Simulation summary

According to r2SCAN+rVV10, the band of the C-H stretch of CH bonded to two C and O (one mode per cell) at the reacting site after the step O-HfCl3* + iPrOH → O-HfCl2(OiPr)* + HCl (earlier: HfCl4 binds at O-H and loses Cl as HCl) on hydroxylated α-cristobalite SiO2(101) (single silanols, 4.9 OH/nm²) (cell area 1.6 nm²) (remark: such values missed their lab check in r2SCAN+rVV10; the product may have lower forms) has a harmonic wavenumber of 2997 cm-1, an anharmonic wavenumber (Morse estimate) of 2863 cm-1 and a harmonic wavenumber with D in place of H of 2207 cm-1.